{"compound": "BiBr6In", "system": "isolated sheet", "method": "DFT (PBE)", "remark": "doubtful: the cell and its end members may not have kept one structure", "enthalpy of mixing from the two-dimensional end members BiBr3 and InBr3 of the same structure type [meV atom⁻¹]": 2.784}